DFT results

In the lab, YVO4 (I41/amd) shows a band gap of 3.8 eV. YVO4 (space group I41/amd) was studied in HSE06, where its calculated min. direct gap equals 4.494 eV.
Within DD-PBE0, RbCdYBr5Cl (space group P1) (+2% uniaxial strain along [001]) is found to have a calculated min. direct gap of 6.214 eV.
Ga4 P1 Sb3 (space group P$\bar{4}$m2) was studied in MN15-L, where its calculated min. direct gap equals 0.682 eV.
CuAu-ordered GaAlN2 (space group P-4m2) (+3.38% shear strain between [100] and [001]) was studied in HSE06, where its calculated min. direct gap equals 4.107 eV.
Ag1 Cs2 F3 (space group Immm) was studied in r²SCAN+SOC, where its calculated min. direct gap equals 2.738 eV.
Al1 As2 Ba1 Cu1 (space group I$\bar{4}$m2) was studied in HSE06, where its calculated min. direct gap equals 0.742 eV, its G$_{H}$ equals 30.32 GPa, its Young's modulus (Voigt–Reuss–Hill average) equals 77.77 GPa, its single-crystal elastic constant C11 equals 141.5 GPa, its single-crystal elastic constant C12 equals 14.34 GPa and its single-crystal elastic constant C13 equals 29.99 GPa.
Pt3 Si3 Ti2 Zr1 (space group P3m1) (+1% biaxial strain in the (0001) plane) was studied in PBEsol0, where its calculated min. direct gap equals 2.874 eV.
Within GW (G0W0 from r²SCAN), Ag1 Ca1 Sb1 Sr1 (space group F$\bar{4}$3m) is found to have a calculated min. direct gap of 0.236 eV.
Within PBEsol, Cu3 Nb1 Se2 Te2 (space group Cmm2) is found to have a calculated min. direct gap of 1.406 eV.
Within DD-RSH-CAM, Na2CdSiSe4 (space group I-4) is found to have a calculated min. direct gap of 3.802 eV.
Cd1 Pb3 S3 Se1 (space group R3m) (on the lattice of CdHg3S3Se) was studied in sX-LDA (remark: doubtful: a control may not isolate what it is meant to, or may not be quite as described), where its calculated min. direct gap equals 0.786 eV.
Within HSE06, anti-K2NiF4-type Ca$_{4}$Sb$_{2}$O is found to have a calculated min. direct gap of 1.866 eV.
Sc3AlO6 (space group P-3m1) was studied in SCAN, where its calculated min. direct gap equals 3.833 eV.
C1 Mg1 N2 (space group P6$_{3}$/mmc) (+1.5% shear strain between [1-100] and [11-20]) was studied in MGGAC, where its calculated min. direct gap equals 4.956 eV.
Cd1 I6 Pb2 (space group P$\bar{3}$1m) (-2.25% biaxial strain in the (0001) plane, other dimensions held) was studied in HSE06+D3, where its calculated min. direct gap equals 3.351 eV, its strain energy per atom equals 5.115 meV per atom and its average in-plane stress (tensile positive) equals -0.909 GPa.
Within r²SCAN+rVV10, HfSn2GeO8 (space group Cmmm) is found to have a calculated min. direct gap of 2.597 eV.